Calculated properties

Within PET-OMat-S (machine-learned potential), In₂Pt [I4/mcm] is found to have a formation energy of -0.39 eV atom⁻¹.

Within SOGGA, CaScSe2 [R-3m] (remark: doubtful: it includes the strain energy of another functional's geometry) is found to have a formation energy of -1.79 eV atom⁻¹.

MoTaSe₄ [Pm] was studied in r2SCAN+D3(BJ), where its formation energy equals -0.83 eV atom⁻¹.

Within HSE06, InAg₂ [Cmcm] (remark: doubtful: it includes the strain energy of another functional's geometry) is found to have a formation energy of -0.07 eV atom⁻¹.